Simulation summary

At the PBEsol ΔSCF on r²SCAN+rVV10 geometries level, a surface Hf atom (bonded to 5 O, and to O of the adsorbate; 1.9 Å below the adsorbate-free surface's top heavy atom) beside reacted MeOH (split into CH3O (on Hf) and H (on O)) on bare a-HfO2 (coverage 0.84 per nm²) (remark: its lab check passed, but had no case like this; one small patch, and a learned potential made the glass; other products may be lower; less sure for a transition metal in a compound) shows a core-level Hf 4f7/2 binding-energy shift (relative to the substrate's own line) of -0.40 eV.